DFT results

Mg on Hf's site next to Sc on Hf's site in monoclinic HfO2 in P21/c (in its lowest form at each charge) was studied in r2SCAN (remark: not checked against measurements), where its min eig(P_ij), elastic dipole tensor, q = -1, E_F − E_VBM = 0 (positive for expansion) equals -6.4 eV, its elastic dipole P_mid (intermediate eigenvalue, positive for outward expansion of the crystal), charge -1, E_F = VBM equals -1.2 eV and its largest principal value of the elastic dipole tensor in charge state -1 with the Fermi level at the VBM (positive for lattice expansion) equals 7.3 eV.
Within r2SCAN+rVV10 on r2SCAN geometries, decohesion between adjacent (100) planes in AlP in #216 (cut between atomic planes 1.37 Å apart, with Al outermost on one side and P on the other) (remark: not checked against measurements) is found to have a critical stress σ_c for rigid cleavage, estimated at the r²SCAN peak-stress opening of 35.3 GPa.
Within HSE06 ΔSCF on r2SCAN+rVV10 geometries, a surface Zr atom (bonded to 6 O, and to N of the adsorbate; 1.0 Å below the adsorbate-free surface's top heavy atom; one of 3 alike) beside intact adsorbed ZrCp(NMe2)3 on bare (-111) surface of monoclinic ZrO₂ (coverage 0.75 per nm²) (remark: its lab check passed, but had no case like this; less sure for a transition metal in a compound) is found to have a XPS chemical shift of Zr 3d5/2 from the substrate component of -0.01 eV.
Within PW6B95-D3(BJ)//ωB97X-D3(BJ), the reactant complex of the gas-phase protolysis TiCpCl3 + N2H4 → Ti(NH2NH)CpCl2 + HCl (singlet) (remark: not checked against measurements) is found to have a relative enthalpy ΔH at 298 K (isolated reactants taken as zero) of -53.0 kJ/mol.
substitutional Ti on Sc sites at the Al₃Sc(111)/TaN(0001) interface (WC-type TaN, Ta-terminated) (one solute atom per 0.87 nm², matched at 1:4 surface cells, rotated by 0°, TaN strained by -1.6% and -1.6%) was studied in RPBE (remark: the same calculation in r2SCAN missed its lab check; an idealized interface, with no sites tried inside the TaN; the conductor would break within itself first), where its Rice-Wang change in work of separation per solute atom, solute on the Al₃Sc fracture surface (negative if embrittling) equals 0.12 eV.
Within r2SCAN+rVV10, Ru incorporated on the Pb sublattice in galena (PbS) in #225 (remark: the spin is unsure) is found to have a local magnetic moment on the Ru atom in charge state +1, within its PAW sphere of 0.72 μB.
Within rev-vdW-DF2, an interstitial atom of W sitting inside the free-standing WSi₂N₄ monolayer (remark: the same atoms are lower as another defect; such values missed their lab check) is found to have a transition level ε(+1/0) measured from the VBM of 0.27 eV, a transition level ε(+1/0) measured down from the CBM of 1.81 eV, a (+1/0) charge transition level relative to the vacuum level of -5.08 eV, a transition level ε(0/-1) measured from the VBM of 1.89 eV, a transition level ε(0/-1) measured down from the CBM of 0.19 eV and a (0/-1) charge transition level relative to the vacuum level of -3.45 eV.
Within r2SCAN, F incorporated on the O sublattice in ordered Hf₀.₅Zr₀.₅O₂ in #7 (on the O site with 1 Hf + 2 Zr neighbours at a mean 2.11 Å, net spin 1 μB at charge 0 and 0 μB at charge -1) (remark: one charge would lose its carrier to a band; such values missed their lab check) is found to have an energy released on relaxing charge state 0 from the equilibrium geometry of charge state -1 to its own of 1.18 eV, a Huang–Rhys factor S for relaxation in charge state 0 from the geometry of charge state -1 of 44, an effective vibrational quantum ħΩ at charge 0 along the generalized coordinate Q between charge states 0 and -1 of 22 meV and an effective vibrational quantum ħΩ at charge -1 along the generalized coordinate Q between charge states 0 and -1 of 24 meV.
Within DD-RSH-CAM, Sr incorporated on the Ga sublattice in beta-Ga₂O₃ (on the 4i site with 6 O neighbours at a mean 2.00 Å) (remark: a charge may not be stable; the carriers may be the host's own; the host's gap may be too wide; this method missed its lab check) is found to have a transition level ε(+1/0) measured from the VBM of 1.85 eV and a transition level ε(+1/0) measured down from the CBM of 3.87 eV.
Within r2SCAN+rVV10, the band of the Si-O stretch of OH bonded to Si (the lower in wavenumber of 2 such; one mode per cell) at the reacting site after the step O-H* + O-MoOCl3* → (O)2MoOCl2* + HCl (earlier: MoOCl4 binds at O-H and loses Cl as HCl) on amorphous SiO₂ with a surface OH density of 4.1 nm⁻² (1.5 nm² cell) (remark: one small patch, and a learned potential made the glass; the product may have lower forms) is found to have an average interatomic distance in the bonds that stretch of 1.628 Å and a Cartesian interatomic force constant along the bond of 25.9 eV/Å².
a Ga vacancy near the interface of HfO2 on GaN(0001) (6.1 Å into the GaN from interface 1, the Ga face, (0001), of GaN against HfO2, at a site bonded to 4 N) was studied in HSE06 (remark: one site in one model; this method missed its lab check), where its ε_vert(0→-1) − E_VBM(GaN) equals 1.92 eV, its E_relax after vertical transition (0 → -1) equals 0.53 eV, its ε_vert(-1→0) − E_VBM(GaN) equals 0.86 eV, its E_relax after vertical transition (-1 → 0) equals 0.53 eV and its offset ΔQ of the potential energy minima in the configuration coordinate diagram, 0/-1 equals 1.9 amu^½ Å.
Within ωB97X-D3(BJ), the gas-phase HfH₂(CH₃O)₂···BH₃ adduct formed prior to ligand exchange to HfH₃(CH₃O) and BH₂OCH₃ (singlet) is found to have a S − S(separated reactants) at 298 K and 1 bar of -156.4 J/(mol K), a Hf–B bond length (additional bond between the reactants) of 2.33 Å, a Hf-B Mayer bond order (extra bond between the reactants) of 0.49, a Hf–H bond length (additional bond between the reactants) of 2.19 Å, a Hf-H Mayer bond order (extra bond between the reactants) of 0.22 and a H–B bond length (additional bond between the reactants) of 1.24 Å.
Within r2SCAN+rVV10, the reaction N-SiH2(NHtBu)* + H → N-SiH2* + tBuNH2 (ligand's removal by a hydrogen atom; following N-H* + SiH2(NHtBu)2 → N-SiH2(NHtBu)* + tBuNH2; the grafted Si is bonded to one NH of the surface) on β-Si₃N₄(0001) surface with 6.0 NH₂/nm² and 6.0 NH/nm² (1.50 nm² cell) is found to have a theoretical electronic gap of the thin slab model with its surface states prior to the reaction step of 3.77 eV.
Ti diffusion via vacancies in MoC in #187 (on Mo's site, paired with a vacancy of Mo) was studied in optB86b-vdW on r2SCAN geometries (remark: not checked against measurements), where its solute–vacancy binding energy (positive = attractive) equals 0.27 eV.
ferroelectric orthorhombic (Pca2_1) Hf₀.₅Zr₀.₅O₂(111) sandwiched between short-circuited Pt(111) electrodes (6 cation planes thick, ordered alloy, fcc Pt strained to fit the film, abrupt single-domain model, polarization counted from cubic fluorite, with 1 O removed for each outermost cation at its top interface, polarized toward the top interface) was studied in LDA on r2SCAN+rVV10 geometries (remark: not checked against measurements; an electrode reconstructed; the film became polar in the plane at an interface), where its electric field in the film perpendicular to the interfaces (positive in the polarisation direction) equals -5.9 MV/cm.
SiH₃CH₃ on the Si-terminated RhSi(011) surface (MnP type, axes b < a < c) with a precoverage of 12.6 Si per nm² (1.58 nm² cell) was studied in rev-vdW-DF2 (remark: this method missed its lab check on clean surfaces; the search may have missed a lower arrangement of the layer; it binds differently on the clean surface), where its change in adsorption energy relative to the clean surface (positive = weaker binding) equals 0.15 eV.